O vacancy in the vicinity of the a-SiO2/a-La2O3 interface, z = 3.1 Å into a-La2O3 (z = 0 at interface 1), bonding neighbors: 4 La / DFT-HSE06 (remark: one site in one model; one charge is only metastable; the glass itself may hold the carrier; not converged with the cell's size; a charge may be bound only by the small cell; this method missed its lab check) / -1/-2 CTL referenced to the VBM of amorphous La2O3 4.78 eV / E_CBM(a-La2O3) − ε(-1/-2) -0.06 eV / -1/-2 CTL referenced to the VBM of amorphous SiO2 6.89 eV / E_CBM(a-SiO2) − ε(-1/-2) 0.58 eV